Simulation summary

crystal & case & functional & remark & d(H_ads–Si_surf), shortest [Å] & height of the precursor Ru atom above the topmost heavy atom of the undisturbed layer [Å] & adsorbate net charge from Bader analysis [e] \\
\hline
methylated amorphous SiO2 with 2.8 Si-CH3/nm² and 1.4 OH/nm² (model of SiOCH) & tricarbonyl(trimethylenemethane)ruthenium adsorbed on a full inhibitor layer of acetic acid (bound by AcOH + OH* → C2H3O2* + H2O; 0.7 per nm²), 1.45 nm² cell & r2SCAN+rVV10 & one patch of a glass that a learned potential made; the slab may have a lower form & 2.95 & 1.2 & 0.00 \\